Relaxed structures from a DFT study of these cases:
- an O vacancy with added 2 H near the interface of orthorhombic HfO2(100) on amorphous SiO2
- an O vacancy near the interface of orthorhombic HfO2(100) on amorphous SiO2

They can include metastable forms and reference structures, such as a clean host or a free molecule. Learned potentials proposed many of the starting structures, and made any amorphous part.

A periodic cell (H2Hf50O173Si37, charge +4), relaxed in r2SCAN:
262
Lattice="11.2608 0 0 0.0512 11.2991 0 0 0 25.829" pbc="T T T"
O 11.108 10.256 0.002
O 6.668 1.093 0.083
O 2.843 6.028 0.117
O 4.917 7.653 0.181
O 7.205 8.86 0.242
O 9.229 1.908 0.262
O 0.289 6.765 0.289
O 4.824 4.138 0.38
O 2.404 10.91 0.355
Hf 1.056 4.946 0.822
Hf 2.386 1.838 0.888
Hf 9.043 4.113 0.867
Hf 3.505 9.257 0.952
Hf 11.198 8.589 1.124
Hf 4.583 5.875 1.213
Hf 6.75 10.703 1.181
Hf 5.857 2.784 1.281
Hf 8.159 7.388 1.338
Hf 10.389 0.62 1.375
O 8.704 10.71 1.726
O 4.19 1.611 1.779
O 10.834 3.7 1.791
O 6.517 6.185 1.829
O 1.809 8.432 1.827
O 0.897 1.103 2.434
O 7.636 3.334 2.368
O 1.987 3.4 2.403
O 5.282 10.085 2.367
O 8.828 5.587 2.53
O 9.844 7.919 2.504
O 3.2 5.585 2.613
O 4.108 7.91 2.611
O 10.959 10.199 2.636
O 6.444 1.029 2.677
O 0.685 6.126 2.92
O 5.257 3.979 3.008
O 7.434 8.612 2.983
O 9.729 1.626 3.094
O 2.972 10.707 3.06
Hf 4.557 0.53 3.544
Hf 0.224 2.847 3.531
Hf 2.351 7.306 3.512
Hf 6.988 5.101 3.553
Hf 9.172 9.686 3.624
Hf 7.88 1.818 3.94
Hf 3.378 4.059 3.924
Hf 10.218 6.298 3.926
Hf 5.577 8.584 3.894
Hf 1.21 10.855 3.926
O 5.753 6.502 4.44
O 3.43 1.956 4.47
O 10.264 4.229 4.49
O 1.192 8.755 4.454
O 8.007 11.065 4.508
O 0.463 1.305 5.027
O 7.235 3.567 5.013
O 9.482 8.094 4.997
O 4.988 10.335 5.005
O 2.69 5.817 5.053
O 1.626 3.544 5.196
O 8.372 5.831 5.156
O 10.598 10.365 5.212
O 6.087 1.313 5.271
O 3.913 8.07 5.27
O 4.611 4.257 5.678
O 0.094 6.513 5.703
O 6.865 8.817 5.676
O 9.069 2.029 5.75
O 2.371 11.049 5.771
Hf 2.253 1.799 6.212
Hf 9.028 4.087 6.173
Hf 4.535 6.301 6.156
Hf 11.267 8.618 6.152
Hf 6.766 10.867 6.209
Hf 10.283 0.647 6.53
Hf 1.296 5.116 6.538
Hf 8.037 7.425 6.491
Hf 5.801 2.885 6.566
Hf 3.593 9.652 6.565
O 1.857 8.499 7.026
O 10.833 3.94 7.146
O 6.347 6.254 7.086
O 8.587 10.836 7.148
O 4.048 1.791 7.19
O 3.082 5.659 7.607
O 9.794 7.968 7.591
O 5.305 10.26 7.641
O 0.763 1.192 7.652
O 7.576 3.433 7.666
O 8.721 5.671 7.774
O 10.985 10.2 7.764
O 6.437 1.173 7.909
O 1.922 3.428 7.958
O 4.176 8.011 7.975
O 0.69 6.233 8.307
O 7.433 8.587 8.332
O 5.213 4.015 8.368
O 9.711 1.718 8.48
O 2.949 10.849 8.476
Hf 2.343 7.411 8.677
Hf 6.934 5.215 8.787
Hf 9.134 9.709 8.77
Hf 4.645 0.689 8.876
Hf 0.092 2.927 8.863
Hf 10.083 6.433 9.115
Hf 1.077 10.936 9.114
Hf 7.814 1.944 9.236
Hf 3.396 4.157 9.214
Hf 5.642 8.72 9.282
O 1.25 8.834 9.575
O 5.786 6.628 9.684
O 10.247 4.346 9.824
O 3.455 2.059 9.964
O 8.139 11.196 9.96
O 2.897 6.009 10.186
O 9.541 8.161 10.173
O 4.994 10.475 10.224
O 7.256 3.746 10.339
O 10.579 10.4 10.277
O 0.679 1.412 10.354
O 8.315 6.017 10.391
O 6.092 1.49 10.54
O 1.689 3.901 10.77
O 11.234 6.584 10.935
O 4.153 8.212 10.949
O 4.679 4.254 10.999
O 6.91 8.908 11.036
O 8.953 2.187 11.109
Hf 0.086 8.635 11.239
Hf 4.692 6.279 11.316
Hf 8.964 4.295 11.379
O 1.663 10.563 11.421
Hf 9.564 0.356 11.528
Hf 2.222 2.066 11.477
Hf 6.527 10.924 11.606
Hf 1.547 5.85 11.87
Hf 8.156 7.619 11.948
Hf 5.981 3.004 12.055
O 1.749 7.945 12.147
Hf 3.253 9.509 12.213
H 1.077 10.901 12.151
O 6.257 6.38 12.517
O 8.211 10.975 12.603
O 10.598 3.303 12.651
O 9.816 8.643 12.697
O 3.309 0.84 12.784
O 8.91 5.78 12.896
O 3.346 6.126 12.944
O 5.925 1.193 13.026
O 5.055 10.253 13.016
H 10.072 2.622 13.096
O 10.831 10.954 13.058
O 7.671 3.699 13.156
O 2.015 3.33 13.299
O 4.594 3.347 13.467
O 0.57 5.354 13.565
Si 4.63 0.433 13.703
Si 0.471 3.793 13.799
O 7.374 8.109 13.787
Si 10.284 9.655 13.945
Si 8.2 4.952 14.148
Si 6.329 6.952 14.097
O 2.797 9.576 14.103
Si 3.323 3.516 14.406
O 0.32 8.898 14.522
Si 3.447 6.416 14.581
O 4.863 7.203 14.714
O 0.093 2.764 14.91
O 6.952 5.675 14.87
Si 1.81 8.833 15.146
O 9.186 9.735 15.103
O 3.296 4.928 15.176
O 2.279 7.286 15.213
O 4.61 0.573 15.311
O 9.299 4.819 15.313
O 2.895 2.386 15.461
O 0.5 0.322 15.944
Si 11.224 1.816 16.222
O 9.617 7.35 16.267
Si 4.1 1.755 16.355
O 5.138 3.01 16.435
O 9.64 1.682 16.486
Si 9.221 8.927 16.54
O 1.76 9.459 16.629
Si 9.621 5.769 16.658
Si 0.588 10.47 17.124
O 7.561 3.044 17.213
O 10.999 5.106 17.186
O 7.785 9.054 17.303
O 10.444 9.668 17.323
O 0.714 2.649 17.371
Si 6.089 3.492 17.673
O 3.66 1.348 17.846
Si 8.789 2.182 17.774
O 8.594 5.547 17.85
O 6.095 5.072 18.048
Si 11.188 3.816 18.183
O 0.857 0.004 18.46
O 8.214 0.903 18.552
O 9.782 3.13 18.647
Si 7.106 8.854 18.803
Si 7.361 5.751 18.859
O 5.61 2.643 18.957
O 5.504 9.028 19.112
O 7.332 7.313 19.179
Si 4.268 1.811 19.314
O 0.81 4.237 19.426
O 1.387 6.856 19.664
O 7.876 9.886 19.773
Si 8.494 0.046 19.894
Si 0.388 10.898 19.945
O 0.601 9.315 19.98
O 4.676 0.488 20.109
O 10.111 11.227 20.124
O 3.341 2.67 20.343
O 7.547 5.005 20.277
Si 1.255 5.417 20.398
O 3.135 8.756 20.38
Si 1.617 8.213 20.526
Si 4.747 8.775 20.549
O 2.703 5.11 21.011
O 1.126 0.421 21.065
O 7.927 0.864 21.139
O 5.165 4.331 21.096
O 5.212 7.399 21.271
Si 3.663 3.894 21.395
Si 6.67 4.604 21.578
O 0.193 5.532 21.618
Si 4.734 0.141 21.695
O 5.185 9.886 21.656
O 1.124 7.942 22.058
O 7.312 3.26 22.181
Si 7.262 1.665 22.331
O 3.328 0.333 22.417
Si 1.762 0.63 22.512
O 5.757 1.105 22.493
O 6.559 5.751 22.728
Si 0.451 6.638 22.767
Si 5.495 6.974 22.805
O 3.525 3.629 23.002
O 1.493 2.121 23.093
O 4.112 6.642 23.59
O 10.346 6.8 23.614
O 1.207 10.886 23.614
O 8.102 1.38 23.703
O 6.189 8.171 23.688
O 1.589 6.181 23.817
Si 2.604 2.834 24.063
Si 2.825 6.925 24.556
O 3.366 1.735 24.962
O 2.648 8.46 25.065
Si 7.879 1.919 25.176
Si 10.108 6.445 25.181
Si 5.855 8.671 25.159
Si 1.104 11.081 25.187
O 1.895 3.567 25.412
O 10.601 4.777 25.424
O 5.17 10.096 25.549
O 7.386 3.421 25.551
O 0.564 1.252 25.729
O 8.568 5.895 25.754
O 9.601 7.992 25.785

A periodic cell (H2Hf50O173Si37, charge +4), relaxed in r2SCAN:
262
Lattice="11.2608 0 0 0.0512 11.2991 0 0 0 25.829" pbc="T T T"
O 11.097 10.234 0.009
O 6.653 1.068 0.097
O 2.82 6.008 0.07
O 4.895 7.653 0.188
O 9.213 1.872 0.253
O 0.285 6.742 0.258
O 7.191 8.844 0.258
O 4.807 4.115 0.39
O 2.391 10.901 0.356
Hf 1.044 4.927 0.831
Hf 2.375 1.817 0.887
Hf 9.03 4.08 0.866
Hf 3.487 9.251 0.969
Hf 11.184 8.556 1.112
Hf 4.556 5.865 1.19
Hf 6.738 10.684 1.201
Hf 5.843 2.76 1.287
Hf 8.143 7.356 1.331
Hf 10.377 0.594 1.383
O 8.695 10.687 1.738
O 4.178 1.583 1.786
O 10.82 3.674 1.797
O 6.49 6.16 1.829
O 1.791 8.405 1.831
O 0.884 1.078 2.445
O 7.623 3.306 2.369
O 1.975 3.372 2.405
O 5.27 10.06 2.384
O 8.806 5.563 2.535
O 9.828 7.889 2.494
O 3.173 5.56 2.589
O 4.09 7.887 2.628
O 10.948 10.169 2.647
O 6.434 1.004 2.693
O 0.664 6.105 2.916
O 5.245 3.946 3.023
O 7.423 8.584 2.991
O 9.717 1.601 3.104
O 2.958 10.681 3.063
Hf 0.212 2.823 3.537
Hf 2.331 7.281 3.515
Hf 4.544 0.505 3.557
Hf 6.972 5.074 3.555
Hf 9.161 9.652 3.628
Hf 3.363 4.039 3.916
Hf 10.197 6.27 3.931
Hf 5.564 8.558 3.906
Hf 1.198 10.832 3.937
Hf 7.872 1.791 3.952
O 3.42 1.938 4.478
O 10.245 4.201 4.491
O 5.75 6.476 4.458
O 1.189 8.732 4.468
O 8.008 11.036 4.524
O 0.45 1.284 5.045
O 7.23 3.538 5.011
O 9.474 8.064 4.998
O 4.978 10.309 5.016
O 2.688 5.795 5.052
O 1.61 3.529 5.18
O 8.363 5.802 5.175
O 10.591 10.342 5.238
O 6.084 1.281 5.278
O 3.91 8.044 5.297
O 4.595 4.236 5.687
O 0.087 6.486 5.703
O 6.86 8.789 5.686
O 9.063 1.997 5.785
O 2.358 11.027 5.782
Hf 2.239 1.787 6.218
Hf 9.03 4.059 6.192
Hf 4.532 6.277 6.173
Hf 11.26 8.586 6.164
Hf 6.763 10.832 6.214
Hf 1.296 5.093 6.538
Hf 8.019 7.39 6.508
Hf 10.28 0.612 6.554
Hf 5.785 2.867 6.554
Hf 3.574 9.626 6.585
O 6.331 6.223 7.127
O 1.833 8.471 7.062
O 4.045 1.758 7.184
O 10.837 3.923 7.15
O 8.58 10.83 7.193
O 3.086 5.632 7.628
O 9.78 7.943 7.593
O 5.3 10.227 7.644
O 0.742 1.175 7.685
O 7.559 3.414 7.652
O 8.689 5.652 7.801
O 10.976 10.172 7.799
O 6.427 1.142 7.899
O 1.944 3.387 7.894
O 4.15 7.999 8.017
O 0.679 6.214 8.316
O 7.426 8.572 8.346
O 5.234 3.947 8.39
O 2.948 10.817 8.465
O 9.694 1.754 8.607
Hf 2.328 7.389 8.724
Hf 6.918 5.174 8.845
Hf 9.135 9.67 8.804
Hf 4.624 0.645 8.874
Hf 0.131 2.93 8.904
Hf 10.071 6.392 9.109
Hf 1.081 10.916 9.138
Hf 7.76 1.911 9.179
Hf 3.388 4.118 9.194
Hf 5.636 8.696 9.31
O 5.74 6.592 9.712
O 1.322 8.838 9.667
O 10.201 4.333 9.774
O 3.425 1.96 9.97
O 8.238 11.258 10.005
O 2.818 5.948 10.221
O 9.54 8.101 10.173
O 5.052 10.474 10.236
O 10.641 10.294 10.314
O 0.523 1.383 10.401
O 7.412 3.65 10.367
O 8.305 6 10.437
O 6.116 1.486 10.55
O 1.69 3.746 10.574
O 4.679 4.232 10.962
O 11.268 6.508 10.985
O 4.171 8.226 11.02
O 6.951 8.94 11.007
Hf 4.593 6.278 11.35
Hf 0.097 8.527 11.306
O 1.944 10.914 11.381
Hf 2.217 1.91 11.503
Hf 9.099 4.386 11.485
Hf 9.715 0.287 11.567
Hf 6.588 10.936 11.622
O 9.052 2.206 11.732
Hf 1.409 5.429 11.857
Hf 8.134 7.611 11.942
Hf 5.997 3.05 12.041
H 1.194 10.893 12.04
O 10.985 3.918 12.279
O 1.745 8.234 12.278
Hf 3.271 9.557 12.305
O 6.249 6.323 12.461
H 8.617 2.221 12.611
O 8.318 10.911 12.586
O 9.832 8.499 12.755
O 3.454 1.011 12.868
O 3.148 6.098 12.876
O 8.906 5.84 12.975
O 10.959 10.727 12.977
O 6.065 1.25 13.056
O 5.118 10.33 13.056
O 2.053 3.401 13.191
O 7.68 3.758 13.192
O 4.677 3.457 13.478
Si 0.435 3.86 13.745
O 7.282 8.138 13.723
Si 4.752 0.519 13.75
O 0.774 5.412 13.882
Si 6.257 6.961 14.019
Si 10.313 9.536 13.969
Si 8.161 5.008 14.208
O 2.784 9.737 14.199
Si 3.344 3.582 14.344
O 11.183 2.598 14.538
Si 3.319 6.446 14.511
O 4.751 7.245 14.484
O 0.311 8.857 14.673
O 6.889 5.742 14.878
O 3.314 4.974 15.15
O 9.158 9.729 15.062
Si 1.828 8.929 15.234
O 2.331 7.395 15.302
O 4.711 0.669 15.356
O 2.927 2.435 15.386
O 9.233 4.844 15.386
O 0.386 0.346 15.88
Si 11.115 1.861 16.007
O 9.513 7.39 16.29
Si 4.101 1.845 16.353
O 9.549 1.786 16.36
O 5.128 3.1 16.496
Si 9.15 8.974 16.532
Si 9.582 5.825 16.702
O 1.723 9.59 16.709
O 0.671 2.802 17.029
Si 0.485 10.563 17.124
O 11.002 5.237 17.19
O 7.545 3.052 17.332
O 7.71 9.119 17.285
O 10.363 9.719 17.319
O 3.599 1.434 17.83
Si 8.832 2.205 17.755
Si 6.074 3.521 17.756
O 8.601 5.547 17.922
Si 11.243 3.869 18.051
O 6.092 5.097 18.142
O 0.627 0.181 18.441
O 8.411 0.873 18.534
O 9.883 3.137 18.571
Si 7.055 8.886 18.788
Si 7.368 5.787 18.922
O 5.578 2.634 19.007
O 5.449 8.994 19.095
O 7.359 7.362 19.18
Si 4.212 1.821 19.317
O 0.917 4.21 19.294
O 1.369 6.838 19.598
O 0.737 9.366 19.785
O 7.77 9.948 19.764
Si 8.511 0.04 19.914
Si 0.354 10.912 19.935
O 4.57 0.458 20.069
Si 1.271 5.39 20.321
O 10.075 11.037 20.305
O 3.32 2.675 20.38
O 7.551 5.068 20.355
O 3.135 8.663 20.449
Si 1.588 8.197 20.456
Si 4.741 8.743 20.555
O 2.712 5.129 20.977
O 1.12 0.414 21.052
O 7.93 0.956 21.084
O 5.165 4.337 21.136
O 5.272 7.389 21.277
Si 3.654 3.913 21.408
O 0.198 5.486 21.542
Si 6.663 4.623 21.634
O 5.178 9.883 21.631
Si 4.699 0.13 21.657
O 0.942 7.964 21.94
O 7.307 3.278 22.231
Si 7.24 1.679 22.312
O 3.313 0.307 22.426
O 5.731 1.118 22.414
Si 1.748 0.614 22.507
Si 0.395 6.621 22.686
O 6.542 5.75 22.801
Si 5.497 6.987 22.824
O 3.482 3.66 23.015
O 1.482 2.104 23.093
O 4.096 6.68 23.581
O 10.306 6.72 23.577
O 1.185 10.874 23.613
O 8.05 1.342 23.695
O 1.572 6.249 23.729
O 6.182 8.193 23.701
Si 2.583 2.828 24.065
Si 2.793 6.941 24.531
O 3.357 1.734 24.962
O 2.622 8.466 25.078
Si 7.857 1.887 25.171
Si 10.095 6.407 25.159
Si 5.839 8.673 25.173
Si 1.089 11.062 25.187
O 1.87 3.55 25.417
O 10.591 4.747 25.43
O 7.371 3.39 25.552
O 5.155 10.094 25.573
O 0.55 1.232 25.736
O 8.555 5.861 25.753
O 9.588 7.955 25.766

A periodic cell (Hf50O173Si37, charge +2), relaxed in HSE06:
260
Lattice="11.2608 0 0 0.0512 11.2991 0 0 0 25.829" pbc="T T T"
O 11.133 10.218 0.027
O 6.689 1.069 0.122
O 2.852 6.002 0.101
O 4.924 7.647 0.217
O 9.246 1.885 0.264
O 0.318 6.75 0.286
O 7.219 8.846 0.262
O 4.852 4.134 0.395
O 2.417 10.902 0.375
Hf 2.381 1.816 0.92
Hf 9.055 4.093 0.905
Hf 1.074 4.942 0.894
Hf 3.52 9.265 1.03
Hf 4.586 5.86 1.238
Hf 11.215 8.555 1.154
Hf 6.768 10.681 1.233
Hf 5.863 2.774 1.312
Hf 10.395 0.593 1.405
Hf 8.165 7.364 1.364
O 8.721 10.699 1.748
O 4.196 1.605 1.79
O 10.842 3.696 1.825
O 6.519 6.178 1.855
O 1.822 8.416 1.857
O 7.639 3.316 2.39
O 1.986 3.374 2.42
O 5.282 10.057 2.392
O 0.901 1.085 2.452
O 9.846 7.899 2.524
O 3.166 5.559 2.601
O 8.822 5.578 2.556
O 4.111 7.882 2.65
O 6.439 1.01 2.703
O 10.965 10.177 2.658
O 0.681 6.128 2.925
O 5.261 3.993 3.008
O 7.443 8.618 2.984
O 2.979 10.693 3.04
O 9.739 1.616 3.099
Hf 4.56 0.507 3.575
Hf 0.226 2.826 3.571
Hf 6.996 5.087 3.592
Hf 2.357 7.285 3.558
Hf 9.191 9.659 3.665
Hf 5.593 8.559 3.939
Hf 7.892 1.797 3.978
Hf 3.386 4.045 3.95
Hf 10.22 6.278 3.97
Hf 1.223 10.834 3.959
O 3.453 1.957 4.473
O 10.273 4.22 4.503
O 5.78 6.493 4.469
O 1.218 8.749 4.481
O 8.033 11.052 4.52
O 0.478 1.288 5.048
O 7.252 3.55 5.025
O 9.498 8.075 5.02
O 5.007 10.317 5.014
O 2.714 5.795 5.062
O 1.639 3.532 5.189
O 8.396 5.809 5.192
O 10.628 10.346 5.24
O 6.123 1.293 5.29
O 3.934 8.043 5.296
O 4.634 4.249 5.682
O 0.128 6.511 5.701
O 6.894 8.805 5.677
O 2.405 11.044 5.738
O 9.093 2.013 5.751
Hf 2.262 1.79 6.239
Hf 9.045 4.062 6.226
Hf 4.542 6.283 6.208
Hf 11.279 8.606 6.204
Hf 6.794 10.848 6.24
Hf 8.042 7.408 6.545
Hf 10.295 0.628 6.594
Hf 5.819 2.871 6.599
Hf 1.31 5.102 6.571
Hf 3.595 9.64 6.601
O 10.862 3.95 7.141
O 6.351 6.254 7.123
O 1.861 8.486 7.07
O 4.079 1.78 7.178
O 8.61 10.803 7.171
O 3.093 5.647 7.63
O 9.811 7.945 7.607
O 5.343 10.224 7.63
O 0.796 1.167 7.672
O 7.587 3.435 7.681
O 8.706 5.677 7.806
O 10.986 10.184 7.811
O 6.463 1.163 7.924
O 1.95 3.395 7.89
O 4.17 8.002 7.997
O 0.699 6.237 8.314
O 7.455 8.564 8.35
O 9.72 1.744 8.435
O 5.235 3.99 8.368
O 2.995 10.818 8.365
Hf 2.352 7.402 8.751
Hf 9.169 9.686 8.832
Hf 4.673 0.644 8.87
Hf 0.142 2.907 8.903
Hf 6.928 5.198 8.856
Hf 10.09 6.4 9.143
Hf 3.407 4.086 9.226
Hf 1.155 10.904 9.177
Hf 7.855 1.933 9.279
Hf 5.657 8.693 9.316
O 1.274 8.817 9.648
O 5.722 6.599 9.716
O 10.232 4.355 9.751
O 3.477 1.981 9.944
O 8.234 11.216 9.966
O 2.788 5.91 10.205
O 9.541 8.111 10.193
O 5.103 10.47 10.202
O 0.505 1.371 10.339
O 7.278 3.723 10.353
O 8.335 5.98 10.43
O 10.644 10.334 10.354
O 1.673 3.672 10.547
O 6.131 1.479 10.566
O 4.087 8.255 10.946
O 4.645 4.261 10.979
O 0.049 6.542 11.001
O 6.94 8.901 11.036
O 9.012 2.198 11.116
O 2.186 10.994 11.053
Hf 4.541 6.322 11.336
Hf 0.086 8.592 11.335
Hf 9.054 4.253 11.44
Hf 2.224 1.743 11.453
Hf 9.703 0.387 11.575
Hf 6.59 10.929 11.637
Hf 1.359 5.321 11.796
Hf 5.987 3.03 12.04
Hf 8.146 7.574 11.952
Hf 3.207 9.714 12.236
O 10.922 3.766 12.267
O 1.729 8.4 12.295
O 6.215 6.301 12.426
O 8.287 10.982 12.575
O 3.046 6.095 12.817
O 9.803 8.553 12.767
O 3.405 0.888 12.903
O 8.887 5.778 12.948
O 6.002 1.235 13.059
O 5.125 10.295 13.059
O 10.841 10.866 13.08
O 1.998 3.293 13.184
O 7.673 3.697 13.158
O 4.611 3.407 13.456
Si 0.401 3.771 13.709
O 7.272 8.056 13.746
Si 4.734 0.464 13.765
O 0.718 5.325 13.809
Si 6.223 6.892 13.988
Si 10.26 9.623 13.973
Si 8.134 4.953 14.161
O 2.78 9.811 14.197
Si 3.282 3.54 14.311
Si 3.244 6.427 14.442
O 4.709 7.16 14.44
O 11.141 2.595 14.609
O 0.268 8.934 14.671
O 6.838 5.653 14.828
O 3.221 4.954 15.083
O 9.111 9.726 15.097
O 2.276 7.414 15.209
Si 1.81 8.97 15.161
O 4.713 0.662 15.373
O 2.907 2.423 15.406
O 9.176 4.84 15.383
O 0.373 0.339 15.927
Si 11.084 1.839 16.049
Si 4.096 1.841 16.344
O 9.501 7.377 16.309
O 9.523 1.743 16.417
O 5.102 3.111 16.497
Si 9.15 8.96 16.542
Si 9.542 5.807 16.685
O 1.723 9.557 16.682
O 0.624 2.766 17.099
Si 0.498 10.521 17.124
O 10.949 5.203 17.194
O 7.516 3.06 17.327
O 7.722 9.103 17.331
O 10.367 9.694 17.336
Si 6.049 3.542 17.74
O 3.616 1.43 17.834
Si 8.782 2.2 17.775
O 8.573 5.556 17.926
Si 11.182 3.854 18.077
O 6.071 5.115 18.134
O 0.679 0.11 18.459
O 8.315 0.893 18.574
O 9.821 3.131 18.604
Si 7.054 8.879 18.817
Si 7.346 5.787 18.925
O 5.559 2.678 19.009
O 5.446 8.99 19.118
O 7.341 7.354 19.223
Si 4.218 1.835 19.312
O 0.836 4.21 19.332
O 1.328 6.822 19.627
O 7.753 9.945 19.803
Si 8.482 0.044 19.932
O 0.685 9.336 19.858
Si 0.344 10.892 19.946
O 4.613 0.49 20.078
O 7.515 5.049 20.35
Si 1.233 5.377 20.349
O 10.059 11.06 20.259
O 3.311 2.67 20.375
O 3.116 8.641 20.421
Si 1.572 8.176 20.482
Si 4.717 8.74 20.564
O 2.688 5.108 20.961
O 1.075 0.398 21.086
O 7.945 0.938 21.137
O 5.135 4.336 21.175
O 5.248 7.403 21.307
Si 3.624 3.899 21.418
Si 6.64 4.62 21.641
O 0.201 5.478 21.6
O 5.117 9.889 21.64
Si 4.69 0.147 21.663
O 0.97 7.943 21.977
O 7.281 3.272 22.231
Si 7.24 1.675 22.346
O 3.296 0.365 22.397
O 5.741 1.09 22.445
Si 1.726 0.622 22.527
Si 0.422 6.613 22.74
O 6.546 5.761 22.793
Si 5.498 6.995 22.849
O 3.427 3.643 23.015
O 1.437 2.103 23.116
O 4.113 6.673 23.612
O 10.334 6.725 23.62
O 1.216 10.866 23.637
O 8.06 1.367 23.721
O 6.183 8.199 23.721
O 1.606 6.256 23.767
Si 2.544 2.823 24.092
Si 2.823 6.947 24.581
O 3.328 1.726 24.962
O 2.662 8.467 25.111
Si 7.884 1.898 25.206
Si 10.126 6.411 25.206
Si 5.856 8.67 25.204
Si 1.119 11.053 25.214
O 1.868 3.55 25.449
O 10.618 4.763 25.473
O 7.398 3.396 25.579
O 5.181 10.091 25.6
O 0.566 1.218 25.749
O 8.584 5.868 25.782
O 9.619 7.954 25.804
